First-principles data

Task: estimate the transition-state theory on r2SCAN+rVV10 (no better than guessing on published processes) result for the initial uptake of (cyclopentadienyl)tris(dimethylamido)hafnium after the inhibitor ethanethiol (100 Pa; a layer with a one-molecule gap in each cell wherever it stays) on pristine Cu(111) compared to a-SiO2 with a surface OH density of 4.1 per nm² (precursor pressure at the surface 10 Pa) (remark: this method missed its lab check on sticking probabilities; first steps on ideal surfaces, not a film's selectivity; one patch of a glass that a learned potential made; the slab has a lower form; this approach missed its lab check on selectivity).
Answer: log10 of the ratio of the uptake rate on Cu(111) to that on SiO2 at 150 °C -15.7